1. PtIrW<sub>2</sub> (P4/mmm): PET-OMat-S (machine-learned potential) Debye temperature from elastic wave velocities 374.6 K
2. KNaLi2Se2 (P4mm): HSE06 lattice parameter along the a axis 4.349 angstrom, c 7.142 angstrom, ρ 2.876 g/cc, mean distance to the closest neighbouring atom 2.790 angstrom